Formula & Space group & Functional & Formation energy from the elements [eV per atom] \\
\hline
InSn4 & Cmmm & DFT (r2SCAN) & 0.1 \\